Simulation summary

crystal	space group	functional	average Bader volume of Sc [Å³]	average Bader volume of Ir [Å³]	average Bader volume of P [Å³]
Sc2Ir6P	Fm-3m	DFT-r2SCAN	9.7	18.4	9.2